Calculated properties

1. monoclinic HeCdV2O6 (space group C2/m): r²SCAN+rVV10 formation energy per atom -2.1 eV atom⁻¹
2. tetragonal Mg2NBr (space group P4/nmm): r²SCAN formation energy per atom -1.1 eV atom⁻¹
3. tetragonal cesium silver selenide CsAgSe (space group P4/nmm): r²SCAN formation energy per atom -0.8 eV atom⁻¹
4. GdFeF6 (space group Fm-3m): GGA-PBE formation energy per atom -3.1 eV atom⁻¹
5. monoclinic AlAuSiTe4 (space group C2): r²SCAN+rVV10 formation energy per atom -0.2 eV atom⁻¹
6. tetragonal Sr2SiS4 (space group I-42d): GGA-PBE formation energy per atom -1.6 eV atom⁻¹
7. KLi2MnF6 (space group R-3): r²SCAN+U formation energy per atom -3.0 eV atom⁻¹
8. trigonal yttrium iridium iodide YIrI (space group P-3m1): r²SCAN+rVV10 formation energy per atom -1.2 eV atom⁻¹
9. tetragonal magnesium ruthenium hydride MgRuH8 (space group I-4): r²SCAN+rVV10 formation energy per atom -0.1 eV atom⁻¹
10. hexagonal Y3Ge3Si2 (space group P-62m): r²SCAN formation energy per atom -0.7 eV atom⁻¹
11. orthorhombic NaTcO5As (space group Pna2_1): r²SCAN formation energy per atom -1.6 eV atom⁻¹
12. orthorhombic lithium lanthanum titanium oxide LiLaTi2O6 (space group Pmmm): r²SCAN formation energy per atom -3.3 eV atom⁻¹
13. cubic erbium magnesium ruthenium hydride ErMgRuH6 (space group F-43m): r²SCAN formation energy per atom -0.5 eV atom⁻¹
14. orthorhombic OsTl2SbO6 (space group Imm2): r²SCAN formation energy per atom -1.2 eV atom⁻¹
15. monoclinic niobium telluride NbTe3 (space group P2_1/m): rev-vdW-DF2 formation energy per atom -0.3 eV atom⁻¹
16. orthorhombic holmium rhenium boride HoReB2 (space group Pnma): GGA-PBE formation energy per atom -0.6 eV atom⁻¹